amorphous SiO2 with 4.1 OH per nm², reaction O-H* + CoCp2 → O-Co(C5H5)* + CpH (CoCp2 = bis(cyclopentadienyl)cobalt), 1.45 nm² cell, gas at 10 Pa
functional: transition-state theory on r²SCAN+rVV10
remark: not checked against measurements; its electronic state is in doubt; one patch of a glass that a learned potential made; other bonds change too; the slab has a lower form
−kB d ln k_des/d(1/T) of the gaseous product at 250 °C: 1.06 eV
log10 A (s⁻¹) for desorption of the gaseous product at 250 °C: 18.7
base-10 logarithm of the product desorption rate constant in s⁻¹ at 250 °C: 8.4